With r²SCAN, we obtain for In1 Lu1 Ni4 (F-43m, cubic) a formation energy of -0.39 eV atom⁻¹. With GGA-PBE, we obtain for C3 Si1 Ta4 (P63/mmc, hexagonal) a formation energy of -0.56 eV atom⁻¹. Calculations on Cr1 Mn1 (P4/nmm, tetragonal) with r²SCAN yield a formation energy of 0.03 eV atom⁻¹. Calculations on In1 Ni2 Th2 (Cmmm, orthorhombic) with r²SCAN yield a formation energy of -0.52 eV atom⁻¹. With r²SCAN, we obtain for N4 Th1 Ti2 (P21/m, monoclinic) a formation energy of -1.72 eV atom⁻¹. With r²SCAN, we obtain for Ag1 Fe1 Mn2 Se4 (I-4, tetragonal) a formation energy of -0.62 eV atom⁻¹. With r²SCAN, we obtain for O6 Pa1 Ti1 U1 (Pc, monoclinic) a formation energy of -3.61 eV atom⁻¹. Calculations on TiGa (Cmcm) with r²SCAN yield a formation energy of -0.48 eV atom⁻¹. Calculations on Ca1 Ge1 O5 Si1 (C2/c, monoclinic) with r²SCAN yield a formation energy of -2.74 eV atom⁻¹. With r²SCAN, we obtain for Ca1 Ge1 Si3 (P63mc, hexagonal) a formation energy of -0.25 eV atom⁻¹. With r²SCAN, we obtain for Ga1 Mg2 Ni3 (P63/mmc, hexagonal) a formation energy of -0.33 eV atom⁻¹. Calculations on K2TaWO6 (Fm-3m) with GGA-PBE yield a formation energy of -2.38 eV atom⁻¹.